Calculated properties

At the vdW-DF-cx level, an orthorhombic BaMgY2O5(100) slab (Immm, orthorhombic) (7.5 Å film) shows a calculated smallest direct gap of 2.873 eV.